RPBE-D3//r2SCAN+rVV10 predicts that MeOH adsorbed on bare amorphous HfO2 (coverage 0.84 per nm², reacted: split into CH3O (on Hf) and H (on O), 1 O-H bond opened) (remark: not checked against measurements; one small patch, and a learned potential made the glass; other products may be lower) has a reactive adsorption energy from the gas (negative if exothermic) of -1.88 eV.
RPBE-D3//r2SCAN+rVV10 gives InMe3 adsorbed on GaN(10-10), with one OH on each top Ga and one H on each top N (coverage 1.01 per nm², reacted: split into InC2H7O (with OH from the surface, on O) and CH3 (on Ga), 1 In-C bond opened) (remark: not checked against measurements; other products may be lower) a reactive adsorption energy from the gas (negative if exothermic) of -1.09 eV.
RPBE-D3//r2SCAN+rVV10 gives Si2H6 on anatase TiO2(101) fluorinated to 5.2 nm⁻² terminal F plus 5.2 nm⁻² bridging F (coverage 0.86 per nm², reacted: split into 2 × SiH3 (on F), 1 Si-Si bond opened) (remark: not checked against measurements; electrons probably enter the slab's conduction band, so it's sensitive to the cell and method; other products may be lower) a reactive adsorption energy from the gas (negative if exothermic) of -1.46 eV.